DFT results

* ordered InSe0.5S0.5 (Cm, #8), sheet, 1 monolayer: revPBE+D3(BJ) (remark: doubtful) electron affinity 4.08 eV
* Al3Ga2P2As3 (100) (Imm2, #44), slab thickness = 6.0 Å: GGA-PBE electron affinity 4.94 eV